Computed values

1. isolated slab with 5 metal-atom layers built from bulk P42/nmc ZrO2 in the (101) orientation, indexed on a 3.6 × 3.6 × 5.2 Å cell, at +1.5% biaxial strain, bare: r2SCAN+rVV10 (remark: this method missed its lab check; it may have no barrier to the lower form; only metastable) interlayer relaxation between cation layers 1 and 2 relative to the bulk (numbered from the surface, averaged over both faces) -1.1 %, interlayer relaxation between cation layers 2 and 3 relative to the bulk (numbered from the surface, averaged over both faces) -0.1 %
2. isolated slab with 12 metal-atom layers built from bulk P42/nmc HfO2 in the (112) orientation, indexed on a 3.6 × 3.6 × 5.2 Å cell, bare, held to its symmetry: r2SCAN+rVV10 (remark: this method missed its lab check; keeps its phase only while its symmetry is held) interlayer relaxation between cation layers 1 and 2 relative to the bulk (numbered from the surface, averaged over both faces) -24.4 %, interlayer relaxation between cation layers 2 and 3 relative to the bulk (numbered from the surface, averaged over both faces) 15.5 %, interlayer relaxation between cation layers 3 and 4 relative to the bulk (numbered from the surface, averaged over both faces) -6.7 %, interlayer relaxation between cation layers 4 and 5 relative to the bulk (numbered from the surface, averaged over both faces) 2.3 %, interlayer relaxation between cation layers 5 and 6 relative to the bulk (numbered from the surface, averaged over both faces) -0.8 %, interlayer relaxation between cation layers 6 and 7 relative to the bulk (numbered from the surface, averaged over both faces) 0.3 %
3. free-standing brookite TiO2 nanosheet with (210) faces and 6 cation layers, indexed on a 9.2 × 5.4 × 5.1 Å cell, bare: r2SCAN+rVV10 (remark: this method missed its lab check) interlayer relaxation between cation layers 1 and 2 relative to the bulk (numbered from the surface, averaged over both faces) -0.2 %, interlayer relaxation between cation layers 2 and 3 relative to the bulk (numbered from the surface, averaged over both faces) -0.5 %, interlayer relaxation between cation layers 3 and 4 relative to the bulk (numbered from the surface, averaged over both faces) -0.5 %
4. free-standing (100) slab of antipolar orthorhombic (Pbca) Hf0.5Zr0.5O2 with 6 cation layers, indexed on a 10.0 × 5.2 × 5.1 Å cell, Hf and Zr in alternate planes, 2×1 cell, bare: r2SCAN+rVV10 (remark: this method missed its lab check) interlayer relaxation between cation layers 1 and 2 relative to the bulk (numbered from the surface, averaged over both faces) 5.3 %, interlayer relaxation between cation layers 2 and 3 relative to the bulk (numbered from the surface, averaged over both faces) -0.6 %, interlayer relaxation between cation layers 3 and 4 relative to the bulk (numbered from the surface, averaged over both faces) 0.7 %
5. free-standing (01-11) film of 6 cation layers cut from hexagonal (P-3m1) La2O3, indexed on a 3.9 × 3.9 × 6.1 Å cell, bare: r2SCAN+rVV10 (remark: this method missed its lab check) interlayer relaxation between cation layers 1 and 2 relative to the bulk (numbered from the surface, averaged over both faces) -1.6 %, interlayer relaxation between cation layers 2 and 3 relative to the bulk (numbered from the surface, averaged over both faces) 0.7 %, interlayer relaxation between cation layers 3 and 4 relative to the bulk (numbered from the surface, averaged over both faces) -0.4 %
6. free-standing (01-12)-cut membrane of corundum-structured Ga2O3 (R-3c) comprising 7 cationic layers, indexed on a 5.0 × 5.0 × 13.4 Å cell, bare: r2SCAN+rVV10 (remark: this method missed its lab check) relaxation of the metal-layer spacing d_1,2 compared with the bulk crystal (first layer on the side with the higher vacuum energy level) -7.5 %, relaxation of the metal-layer spacing d_2,3 compared with the bulk crystal (first layer on the side with the higher vacuum energy level) 1.5 %, relaxation of the metal-layer spacing d_3,4 compared with the bulk crystal (first layer on the side with the higher vacuum energy level) -0.4 %, relaxation of the metal-layer spacing d_4,5 compared with the bulk crystal (first layer on the side with the higher vacuum energy level) -1.2 %, relaxation of the metal-layer spacing d_5,6 compared with the bulk crystal (first layer on the side with the higher vacuum energy level) 3.1 %, relaxation of the metal-layer spacing d_6,7 compared with the bulk crystal (first layer on the side with the higher vacuum energy level) -10.2 %
7. substrate-free film with 6 layers of cations cut parallel to (001) from a theta-phase Al2O3 crystal (C2/m), indexed on a 11.8 × 2.9 × 5.6 Å cell, 2×1 cell, with 1 × (O replaced by 2 Cl) on each face per 34 Å² cell: r2SCAN+rVV10 (remark: not checked against measurements) interlayer relaxation between cation layers 1 and 2 relative to the bulk (numbered from the surface, averaged over both faces) 7.6 %, interlayer relaxation between cation layers 2 and 3 relative to the bulk (numbered from the surface, averaged over both faces) 0.5 %, interlayer relaxation between cation layers 3 and 4 relative to the bulk (numbered from the surface, averaged over both faces) -0.1 %
8. isolated AlN(10-10) slab of 3 cation planes built from the P6_3mc wurtzite phase, bare: r2SCAN+rVV10 (remark: this method missed its lab check; it may have no barrier to the lower form; only metastable) interlayer relaxation between cation layers 1 and 2 relative to the bulk (numbered from the surface, averaged over both faces) -3.2 %